CaYCuAs$_{2}$ [P6$_{3}$mc, no. 186] by r²SCAN → avg. screening shift (As 3d5/2) 0.25 eV